DFT-HSE06 predicts that PdTa (P4/mmm) has an elastic Debye temperature of 303.0 K.
DFT-r2SCAN predicts that MnCs2Cl4 (I4/mmm) (remark: not the ground state) has an elastic Debye temperature of 164.9 K.
PET-MAD-S 1.6 (machine-learned potential) gives Bi2Tl2Ca (Cmcm) (remark: doubtful: it relaxed to a cell whose proportions differ from the given one's by over 8%) an elastic Debye temperature of 117.0 K.
DFT-r2SCAN predicts that Pt5IrWTa (Amm2) has an elastic Debye temperature of 310.0 K.
DFT-HSE06 predicts that Zn2Ba (Imma) has an elastic Debye temperature of 129.6 K.
PET-OMat-S (machine-learned potential) predicts that AlHgZr2 (Cmmm) has an elastic Debye temperature of 261.1 K.
DFT-PBEsol predicts that CoMo (Pnma) has an elastic Debye temperature of 469.9 K.
DFT-PBEsol gives Pt3ZrGe2Si2 (Pm) an elastic Debye temperature of 269.9 K.